DFT results

a-In-Ga-Zn-O (In:Ga:Zn = 2:1:2) containing an O_i defect, site whose relaxed geometry at charge 0 is a peroxide anion, cation neighbors Zn at 1.94 and 1.95 Å for one O, Ga at 1.90 Å and Zn at 2.10 Å for its partner
functional: HSE06 hybrid DFT
remark: a learned potential made the glass; not checked against measurements, and a related check on crystals missed; a single hole may be bound too weakly; one site in one model; includes a lasting rearrangement of the glass; a lower form of another sort isn't counted
charge-state transition level (0/−) under the CBM: 0.13 eV

F on O's site in amorphous Ga-Zn oxide (Ga:Zn = 1:2), at an O site originally bonded to Ga at 1.85 Å, Zn at 2.01 Å, Zn at 2.01 Å, Zn at 2.10 Å
functional: DD-PBE0
remark: a learned potential made the glass; not checked against measurements; one site in one model; may include the glass's own relaxation
charge-state transition level (+/−) under the CBM: 0.51 eV

self-trapped holes (a peroxide at charge +2) in amorphous In-Ga oxide (In:Ga = 1:5), mean over sites at the top of the valence band
functional: HSE06 hybrid DFT
remark: a learned potential made the glass; not checked against measurements, and a related check on crystals missed
charge-state transition level (2+/0) under the CBM: 2.11 eV
charge-state transition level (2+/0) referenced to the VBM: 0.99 eV

amorphous indium gallium oxide (1:1 In:Ga) with one O replaced by Cl, mean across sites
functional: DD-PBE0
remark: a learned potential made the glass; not checked against measurements; some of its traps are shallow in r2SCAN, and may ionise in a larger cell
charge-state transition level (+/−) under the CBM: -0.43 eV